With PET-OMat-S (machine-learned potential), we obtain for the (110) surface of Fe3Co3Ni (I4mm) (5.2 Å film) a surface energy of 2.53 J/m².
With PET-OMat-S (machine-learned potential), we obtain for the (11-20) face of rhombohedral Co₄NiCu₂ (R-3m, no. 166) (6.2 Å slab) a surface energy of 2.26 J/m².
Calculations on the (010) face of monoclinic ordered Mg₀.₅Cd₀.₅Se (Cm, no. 8) (4.3 Å slab) with PET-OMat-S+D3(BJ) (machine-learned potential) yield a surface energy of 0.48 J/m².
Calculations on the (11-20) face of rhombohedral AcTlSe₂ (R-3m, no. 166) (13.5 Å slab) with BEEF-vdW (remark: doubtful: it includes the strain energy of another functional's geometry) yield a surface energy of 0.58 J/m².
Calculations on the (100) face of tetragonal Mg₄CuZn (I422, no. 97) (9.8 Å slab) with r2SCAN+D3(BJ) yield a surface energy of 1.27 J/m².
Calculations on the (001) face of monoclinic Sc₂NO (C2/c, no. 15) (8.9 Å slab) with DFT-PBEsol yield a surface energy of 1.36 J/m².
Calculations on the (100) face of tetragonal CeTeCl (P4/nmm, no. 129) (6.6 Å slab) with PBEsol+D3(BJ) (remark: doubtful: it includes the strain energy of another functional's geometry) yield a surface energy of 0.84 J/m².
Calculations on the (100) surface of RbCa2Cl5 (Immm) (8.4 Å film) with BLYP+D3(BJ) (remark: doubtful: it includes the strain energy of another functional's geometry) yield a surface energy of 0.49 J/m².
With DFT (r2SCAN), we obtain for the (110) face of cubic Rb₂LaOsO₆ (Fm-3m, no. 225) (6.0 Å slab) a surface energy of 0.79 J/m².
With DFT (LDA), we obtain for the (110) surface of Ru2AuAl3 (P4/mmm) (6.5 Å film) (remark: doubtful: it includes the strain energy of another functional's geometry) a surface energy of 2.10 J/m².
Calculations on the (110) face of tetragonal TiMoSn (I4/mmm, no. 139) (8.9 Å slab) with DFT-PBEsol yield a surface energy of 1.71 J/m².
Calculations on the (010) surface of Zr5FePt2 (Pbam) (10.3 Å film) with HISS (remark: doubtful: it includes the strain energy of another functional's geometry) yield a surface energy of 1.88 J/m².
With HSE03, we obtain for the (010) surface of Ru3GaAl2 (Cmmm) (6.3 Å film) (remark: doubtful: it includes the strain energy of another functional's geometry) a surface energy of 2.45 J/m².
With DFT-PBEsol, we obtain for the (010) face of orthorhombic In₃B₂PAs₄ (Imm2, no. 44) (7.6 Å slab) a surface energy of 0.52 J/m².
With HISS, we obtain for the (11-20) surface of SrCaAu2Ga2 (P-3m1) (6.8 Å film) (remark: doubtful: it includes the strain energy of another functional's geometry) a surface energy of 1.01 J/m².
Calculations on the (0001) face of hexagonal YbHg₃ (P6₃/mmc, no. 194) (9.9 Å slab) with DFT (r2SCAN) yield a surface energy of 0.63 J/m².
With MS-B86bl, we obtain for the (101) face of tetragonal AuIn₈ (I4/mmm, no. 139) (8.2 Å slab) (remark: doubtful: it includes the strain energy of another functional's geometry) a surface energy of 0.31 J/m².
With hybrid DFT (HSE06), we obtain for the (11-20) face of trigonal Zn₃S₂Te (P3m1, no. 156) (5.9 Å slab) a surface energy of 0.31 J/m².
With MS-B86bl, we obtain for the (11-20) face of hexagonal ordered InP₀.₅As₀.₅ (P-6m2, no. 187) (5.8 Å slab) (remark: doubtful: it includes the strain energy of another functional's geometry) a surface energy of 0.42 J/m².
With hybrid DFT (HSE06), we obtain for the (110) surface of Ca2Cr3O8 (C2/m) (15.3 Å film) (remark: doubtful: it includes the strain energy of another functional's geometry) a surface energy of 0.90 J/m².
With DFT (LDA), we obtain for the (001) face of tetragonal Ba₂MoO₄ (I4/mmm, no. 139) (13.5 Å slab) (remark: doubtful: it includes the strain energy of another functional's geometry) a surface energy of 0.60 J/m².
Calculations on the (100) face of tetragonal Ti₂Nb₅Mo (I4/mmm, no. 139) (11.4 Å slab) with PET-MAD-S 1.6 (machine-learned potential) yield a surface energy of 2.18 J/m².
With hybrid DFT (HSE06), we obtain for the (010) surface of AgCu2AuSn2 (Cmcm) (18.9 Å film) (remark: doubtful: it includes the strain energy of another functional's geometry) a surface energy of 0.62 J/m².
Calculations on the (11-20) surface of KCuTe (P-6m2) (11.0 Å film) with SevenNet-l3i5 (machine-learned potential) yield a surface energy of 0.33 J/m².